Computed values

## tetragonal AsMo3Sb4Te2 (I4/mmm), wavelength: 2000
HSE06 results
refractive index at 2000 nm on HSE06's bands: 4.44
birefringence at 2000 nm on HSE06's bands: 0.021